First-principles data

Within r²SCAN+rVV10//rev-vdW-DF2, the surface reaction SiF2N(CH3)2(a) → N(CH3)2(a) + SiF2(a) over Si-terminated IrSi(011) (axes b < a < c) (remark: not checked against measurements) is found to have a reaction energy with each species adsorbed separately of 0.43 eV.